{"compound": "CdGa₄As₄Te", "space_group": "R3m, No. 160", "method": "PET-OMat-S+D3(BJ) (machine-learned potential)", "E_f [eV per atom]": -0.25}
{"compound": "Zr2Zn2GaGe", "space_group": "P-6m2", "method": "r2SCAN", "E_f [eV per atom]": -0.52}
{"compound": "CaAuPtGe2", "space_group": "I-4m2", "method": "PET-OMAD-S (machine-learned potential)", "E_f [eV per atom]": -0.60}
{"compound": "YAlPAs", "space_group": "P3m1, No. 156", "method": "MACE-MPA-0 (machine-learned potential)", "E_f [eV per atom]": -0.66}
{"compound": "Si₅GeP₈", "space_group": "R-3m, No. 166", "method": "HSE06", "E_f [eV per atom]": 0.07}
{"compound": "In₃B₂AsSb₄", "space_group": "R3m, No. 160", "method": "HSE06", "E_f [eV per atom]": 0.23}
{"compound": "zinc metavanadate", "space_group": "Amm2, No. 38", "method": "WC", "E_f [eV per atom]": -2.24}
{"compound": "MgGeS2", "space_group": "R-3m", "method": "PBEsol", "E_f [eV per atom]": -0.84}